Simulation summary

Within SevenNet-0 (machine-learned potential), Cu3AlTi (space group R-3m) (R-3m order with 37% unlike pairs) is found to have a formation energy of -0.18 eV per atom. Within PET-OMAD-S (machine-learned potential), BiBaPS4 (space group C2/m) is found to have a formation energy of -0.80 eV per atom.